First-principles data

Q: What does r2SCAN+U+rVV10 give for CrI2·2H2O (space group C2/m)?
A: The avg. Bader charge (Cr) is 1.35 e, the avg. Bader charge (O) is -1.27 e, the avg. Bader charge (H) is 0.61 e and the avg. Bader charge (I) is -0.64 e.

Q: What does r2SCAN+U shifted to the HSE06 gap give for VCrMg₁₄O₁₆ (space group #123)?
A: The refractive index perpendicular to the c axis at 589 nm is 1.73 and the refractive index for 589 nm light polarised parallel to the c-axis is 1.74.

Q: What does r2SCAN+U give for CoAuO2 (space group P63/mmc)?
A: The modulus of rigidity is 76.9 GPa, the Young's modulus is 206 GPa, the Poisson ratio (ν) is 0.34, the crystallographic density Dx is 10.9 g/cm³, the K is 209 GPa and the universal elastic anisotropy index is 1.8.

Task: estimate the r2SCAN+rVV10 result for NaLi2I2Br (space group Cmc21).
Answer: absolute value of eQV_zz/h at the lithium nucleus 0.027 MHz, max. NQR freq. (Li) 0.013 MHz, Vzz at the I nucleus -3.04 ×10²¹ V/m², I-site field-gradient asymmetry parameter 0.06, absolute value of eQV_zz/h at the iodine nucleus 50.6 MHz and max. NQR freq. (I) 15.2 MHz

Task: estimate the r2SCAN+U result for Mn₂NaRb₃O₈ (space group #164).
Answer: average Bader volume of Rb 24.7 Å³, average Bader volume of Na 8.4 Å³, average Bader volume of Mn 7.3 Å³ and average Bader volume of O 17.4 Å³

Q: What does r2SCAN+rVV10 give for VNiTe (space group #164)?
A: The magnetic moment is 0.04 Bohr magnetons per atom.

Task: estimate the r²SCAN result for Mo₂VSi (space group #40).
Answer: DOS at EF 0.46 per eV per atom

Task: estimate the r²SCAN result for Al₆Mg₂Y (space group #191).
Answer: Vzz at the Y nucleus -2.74 ×10²¹ V/m², Y-site field-gradient asymmetry parameter 0.00, Vzz at the Mg nucleus -0.40 ×10²¹ V/m², Mg-site field-gradient asymmetry parameter 0.00, absolute value of eQV_zz/h at the magnesium nucleus 1.93 MHz and max. NQR freq. (Mg) 0.579 MHz

Task: estimate the r²SCAN result for ZnAuHf₂ (space group #123).
Answer: DOS at EF 0.60 per eV per atom

Task: estimate the r²SCAN result for CuTi₂ZrN (space group #123).
Answer: optical dielectric constant (real part, 633 nm) 2.1 and imaginary dielectric function ε2(633 nm) 21

Q: What does r²SCAN give for Cd₂K₆O₅ (space group #8)?
A: The energy spacing of the two uppermost valence bands is 0.11 eV.

Q: What does r²SCAN give for ZrInS₂ (space group #160)?
A: The interband contribution to ε2 at 0.5 eV is 19, the interband contribution to ε2 at 0.75 eV is 23, the interband contribution to ε2 at 1 eV is 24, the interband contribution to ε2 at 1.25 eV is 11, the interband contribution to ε2 at 1.5 eV is 3.3 and the interband contribution to ε2 at 2 eV is 1.4.